Calculated properties

PBEsol, for the best-conducting or the mean polarisation predicts that hexagonal Al3PtMg3Ge2 (space group P-62m) (wavelength: 532, thickness: 10) (remark: above a zero of ε1 at 0.87 eV that is too damped to count) has an energy ħω_pl of the lowest plasma resonance (highest-conductivity or mean polarisation) of 15.81 eV.
r2SCAN, for the best-conducting or the mean polarisation gives La6FeSn2 (space group Fm-3m) (remark: above a zero of ε1 at 0.60 eV that is too damped to count) an energy ħω_pl of the lowest plasma resonance (highest-conductivity or mean polarisation) of 9.62 eV.
r2SCAN, for the best-conducting or the mean polarisation gives orthorhombic In4Ag11Mg9 (space group Cmmm) an energy ħω_pl of the lowest plasma resonance (highest-conductivity or mean polarisation) of 9.02 eV.
r2SCAN+rVV10, for the best-conducting or the mean polarisation gives Sc2AlSi2 (space group P4/mbm) (remark: above a zero of ε1 at 0.63 eV that is too damped to count) an energy ħω_pl of the lowest plasma resonance (highest-conductivity or mean polarisation) of 16.46 eV.
r2SCAN+rVV10, for the best-conducting or the mean polarisation predicts that tetragonal BiMgCa (space group I4/mmm) (remark: above a zero of ε1 at 0.44 eV that is too damped to count) has an energy ħω_pl of the lowest plasma resonance (highest-conductivity or mean polarisation) of 12.43 eV.
r2SCAN, for the best-conducting or the mean polarisation gives tetragonal Ni3Fe4 (space group I4/mmm) (remark: above a zero of ε1 at 1.33 eV that is too damped to count) an energy ħω_pl of the lowest plasma resonance (highest-conductivity or mean polarisation) of 11.93 eV.
r2SCAN, for the best-conducting or the mean polarisation gives orthorhombic RhNb5Ta6 (space group Immm) (remark: above a zero of ε1 at 3.90 eV that is too damped to count) an energy ħω_pl of the lowest plasma resonance (highest-conductivity or mean polarisation) of 14.17 eV.
r2SCAN, for the best-conducting or the mean polarisation predicts that La3Ge7 (space group Cmmm) has an energy ħω_pl of the lowest plasma resonance (highest-conductivity or mean polarisation) of 14.70 eV.